DFT results

At the PBEsol + SOC level, Bi3Ba2 (Immm) shows a Drude plasma frequency of 3.3 eV, an rms Fermi velocity of 0.59 ×10⁶ m/s, a total DOS at the Fermi level (both spins) of 0.44 per eV per atom, a dimensionless electron–phonon coupling (EPC) strength λ of 0.66, an electron-phonon coupling parameter for transport of 0.74 and a median phonon energy weighted by α_tr²F(ω)/ω of 6.7 meV.

At the r2SCAN+rVV10 level, Mo2Se3S (P-6m2) shows a pressure coefficient dω/dp of the highest optical phonon of 3.0 cm-1/GPa, a mode Grüneisen parameter of the highest-frequency phonon of 0.26, a minimum of −∂ln ωi/∂ln V over modes with ωi ≥ 50 cm-1 of 0.18 and a bulk modulus of 39 GPa.

At the r2SCAN+U and HSE06 level, Ga4FeMgO8 (Cm) shows an ion-clamped dielectric constant of 3.64, an ionic contribution to the dielectric constant of 6.98, an optical refractive index of 1.91, a birefringence of 0.003, a reflectance in the transparent region below the gap of 0.098 and an electronic polarizability αe of 16.3 Å³ per formula unit.

According to r2SCAN+U and HSE06, V2CrScO6 (P1) (remark: signs depend on the cell's orientation) has a piezoelectric coefficient e11 of -0.48 C/m², a piezoelectric coefficient e12 of 0.41 C/m², a piezoelectric coefficient e13 of 0.11 C/m², a piezoelectric coefficient e14 of 0.39 C/m², a piezoelectric coefficient e15 of 0.37 C/m² and a piezoelectric coefficient e16 of 0.29 C/m².

According to r²SCAN, Ag2AlBS4 (I-4) has a hole Fröhlich coupling constant of 0.91 and an electron polaron coupling constant α of 0.46.

According to HSE06 + SOC, SnAg2BaTeS3 (P1) has a number density of carriers of each sign without doping at 600 K of 5.7e+13 cm⁻³ and a number density of carriers of each sign without doping at 900 K of 1e+16 cm⁻³.

According to r2SCAN+rVV10, copper(I) dicyanamide (CuC2N3) (Cmcm) has a percent change in lattice parameter a per 1% change in volume of 0.52, a percent change in lattice parameter b per 1% change in volume of 0.38 and a percent c-axis strain at 1% volumetric strain of 0.10.

At the r2SCAN+U level, VO2 (Pnma) (at 600 K) shows a 3rd-order/2nd-order force ratio in percent for thermal displacements with classical statistics of 21, a percent of heat-carrying phonon scattering due to four-phonon processes of 21 and a percentage contribution of tunneling to thermal conductivity of 11.

At the r²SCAN level, HfY2O5 (C2/c) shows an ε(0) of 18.2.

According to r²SCAN, SrZn2O3 (Immm) has an rms atomic displacement of strontium per Cartesian direction at 298 K of 0.088 angstrom, an rms atomic displacement of zinc per Cartesian direction at 298 K of 0.076 angstrom and an rms atomic displacement of oxygen per Cartesian direction at 298 K of 0.088 angstrom.

At the r²SCAN level, SrGeO3 (P212121) shows a vibrational free energy at 50 K of 64 meV per atom, a vibrational free energy at 100 K of 62 meV per atom, a vibrational free energy at 200 K of 50 meV per atom, a vibrational free energy at 298 K of 30 meV per atom, a vibrational free energy at 600 K of -67 meV per atom and a vibrational free energy at 1000 K of -251 meV per atom.

At the HSE06 + SOC level, Y2Cu2O2TeSe (P4mm) shows a number density of carriers of each sign without doping at 900 K of 5.1e+14 cm⁻³.

According to r²SCAN, UNd3O6Cl3 (P63/m) has an electron Fröhlich coupling constant of 6.05, a Fröhlich electron-phonon coupling parameter for holes of 3.18, an Eb (hole polaron) of 153 meV, a polaron mass for holes of 2.3 m_e and an average ħω_LO of 46 meV.

At the r2SCAN + SOC level, MgCd4O5 (I-4) (remark: The undoped crystal's own electrons and holes change the coefficient by 10 μV/K or more up to 10¹⁸ per cm³ at 600 K and up to 10¹⁹ at 900 K, and the second set's often at heavier doping and lower temperature too. Those values, of which some even have their sign reversed, hang on the gap, and on giving electrons and holes the same relaxation time. r2SCAN usually makes a gap too narrow. HSE06 gives these bands a gap of 1.62 eV) shows an intrinsic thermopower at 600 K of -459 μV/K and an intrinsic thermopower at 900 K of -301 μV/K.

At the r2SCAN + SOC level, electron transport in Al4CdSb4S (R3m) (remark: The undoped crystal's own electrons and holes change the coefficient by 10 μV/K or more up to 10¹⁸ per cm³ at 900 K, and the second set's often at heavier doping and lower temperature too. Those values hang on the gap, and on giving electrons and holes the same relaxation time. r2SCAN usually makes a gap too narrow. HSE06 gives these bands a gap of 1.14 eV) shows a peak thermoelectric power factor per relaxation time at 300 K of 1.7 ×10¹⁰ W/(m K² s), a peak thermoelectric power factor per relaxation time at 600 K of 10 ×10¹⁰ W/(m K² s) and a peak thermoelectric power factor per relaxation time at 900 K of 25 ×10¹⁰ W/(m K² s).

At the r²SCAN level, Mg2SeS (R-3m) shows a vibrational free energy at 50 K of 36 meV per atom, a vibrational free energy at 100 K of 34 meV per atom, a vibrational free energy at 200 K of 19 meV per atom, a vibrational free energy at 298 K of -6 meV per atom, a vibrational free energy at 600 K of -126 meV per atom and a vibrational free energy at 1000 K of -344 meV per atom.